Simulation summary

compound, theory, result
Zn0.375Mg0.625S0.75Se0.25/Ge on GaAs(110), HSE06 + spin-orbit coupling, hole barrier from the first layer into the second -2.500 eV; computed first layer's gap 3.490 eV; computed second layer's gap 0.711 eV
trigonal Si3N4(10-10) grown on trigonal BaMg2P2(0001), r2SCAN+rVV10 with HSE06 band edges, valence offset (film less substrate) -1.20 eV; conduction offset (film less substrate) 3.19 eV